Calculated properties

pristine NiAl(110), reaction HfCl4 → HfCl3* + Cl* at a full inhibitor layer of aniline (bound by aniline → C6H6N* + ½ H2; 4.3 per nm²), 0.92 nm² of surface per supercell / optB88-vdW//r2SCAN+rVV10 (remark: not checked against measurements; the inhibitors move aside, over an unknown barrier) / reaction energy (from the separated reactants to the adsorbed products) 0.21 eV
amorphous HfO2 with 6.7 OH per nm², reaction O-H* + PH3 → O-PH2* + H2, 1.19 nm² cell / ωB97M-V//r2SCAN+rVV10 (remark: not checked against measurements; one patch of a glass that a learned potential made) / reaction energy (from the separated reactants to the adsorbed products) 0.00 eV / reaction energy (from the separated reactants to the separated products) 0.10 eV / desorption energy of the gaseous product 0.09 eV
amorphous Si3N4 with 4.3 NH2 and 4.3 NH per nm², reaction N-H* + HfCl4 → N-HfCl3* + HCl at a full inhibitor layer of butylamine (bound by BuNH2 → C4H11N*; 1.7 per nm²), 1.16 nm² cell / optB88-vdW//r2SCAN+rVV10 (remark: not checked against measurements; its edge-sharing tetrahedra may be unusually reactive; one patch of a glass that a learned potential made; the slab has a lower form) / reaction energy (from the separated reactants to the separated products) -1.22 eV
Co(CO)* → Co* + CO* on the Co/Si-terminated CoSi(100) surface / optB88-vdW//rev-vdW-DF2 (remark: this method puts whole depositions too far uphill) / reaction energy (each species adsorbed separately) 0.06 eV
α-cristobalite SiO2(101) with 4.9 Q3 silanols (single Si-OH) per nm², reaction O-Hf(C5H5)(NMe2)2* + O → O-Hf(C5H5)(NMe2)(NMeCH2)* + OH (hydrogen abstraction by a radical; following O-H* + HfCp(NMe2)3 → O-Hf(C5H5)(NMe2)2* + HNMe2; the grafted Hf is bonded to one O of the surface), slab model with a 1.63 nm² lateral cell / r2SCAN+rVV10 (remark: not checked against measurements) / reaction energy (from the separated reactants to the separated products) -0.68 eV / reaction energy (from the separated reactants to the separated products, at the best site found) -0.74 eV
clean Ru(0001), reaction [C6H13S]* + RuO4 → [C6H13S]ORuO3* at a full inhibitor layer of hexanethiol (bound by HexSH → C6H13S* + ½ H2; 5.7 per nm²), 1.57 nm² of surface per supercell / r2SCAN+rVV10 (remark: not checked against measurements) / reaction energy (from the separated reactants to the adsorbed products) -2.06 eV
the reaction HCOOH* → COOH* + H* on Mo(110) precovered with 6.2 O per nm², 1.12 nm² cell / optB88-vdW//rev-vdW-DF2 (remark: not checked against measurements; the layer rearranges into a higher form than its reference, and a lower one may exist) / reaction energy (each species adsorbed separately) -0.44 eV
a-Ta2O5 with an OH site density of 4.7 sites/nm², reaction O-H* + MoO2Cl2 → O-MoOCl2(OH)* at a full inhibitor layer of aniline (bound by aniline + OH* → C6H6N* + H2O; 3.9 per nm²), less one molecule per cell,, 1.27 nm² of surface per supercell / rev-vdW-DF2//r2SCAN+rVV10 (remark: not checked against measurements; one patch of a glass that a learned potential made; the slab has a lower form) / reaction energy (from the separated reactants to the adsorbed products) -0.59 eV
pristine TiC(100), reaction MoF6 → MoF4* + F* + F* (in which further bonds part too), 1.21 nm² of surface per supercell / r2SCAN+rVV10 (remark: not checked against measurements; other bonds change too) / reaction energy (from the separated reactants to the adsorbed products, with the surface annealed) -3.99 eV
the reaction cyclo[C(CH2CH3)(SiCl2)CHCHCHCH]* → (EtCp)* + SiCl2* on Ni-terminated δ-Ni2Si(100) (axes b < a < c) / r2SCAN+rVV10//rev-vdW-DF2 (remark: not checked against measurements) / reaction energy (each species adsorbed separately) -0.22 eV
H loss from SiH3OC(CH3)(CHC(CH3)(O))* to form SiH2OC(CH3)(CHC(CH3)(O))* + H* on IrSi(011) (Si-terminated, axis convention b < a < c) / rev-vdW-DF2 (remark: not checked against measurements; a lower, chelated state may have been missed) / reaction energy (each species adsorbed separately) -2.10 eV
the reaction CH2C* → CHC* + H* on Ni(111) / RPBE//rev-vdW-DF2 (remark: not checked against measurements) / reaction energy (each species adsorbed separately) 0.16 eV
the reaction Si2* → 2 Si* on Al/Co-terminated CoAl(110) / rev-vdW-DF2 (remark: not checked against measurements) / reaction energy (each species adsorbed separately) -0.16 eV
elementary step *Ti(NH3)Br → *Ti(HBr)(NH2) on the N/Ti-terminated (100) surface of TiN / r2SCAN+rVV10//rev-vdW-DF2 (remark: this method puts whole depositions too far uphill) / reaction energy (each species adsorbed separately) 1.54 eV
NH3* + Cl* → NH2* + HCl* on Al-terminated Al3Ti(110) / RPBE//rev-vdW-DF2 (remark: not checked against measurements) / reaction energy (each species adsorbed separately) 0.92 eV
BHCl* dissociation to BCl* + H* at the (111) surface of copper / rev-vdW-DF2 (remark: not checked against measurements) / reaction energy (each species adsorbed separately) -0.04 eV